DFT results

Formula, Symmetry, System, Theory, Result
mu-Fe6Ta7, -, "biaxial ε∥ = +0.8%, (0001) plane", CHGNet 0.3.0 (machine-learned potential), volume 14.7 Å³ per atom
rhombohedral Ga4N5Y, R-3m, -, DFT-PBE, electron effective mass 0.23 electron masses
Ti2Ag, I4/mmm, -1.5% uniaxial strain along [110], EAM (force field), lowest optical phonon at the zone centre (negative if imaginary) 105.5 cm⁻¹
Au2PbP2, Cmcm, -, DFT-PBEsol, density of states within about 0.2 eV of the Fermi level 0.320 states/eV per atom